DFT results

compound & system & method & energy difference ΔE with respect to the unstrained lattice [meV atom⁻¹] & mean in-plane stress (σ$_{xx}$ + σ$_{yy}$)/2 (negative in compression) [N/m] \\
\hline
MoNbS$_{4}$ & nanosheet, both in-plane lattice constants changed by -1% & PET-OMat-S (machine-learned potential) & 2.476 & -1.270 \\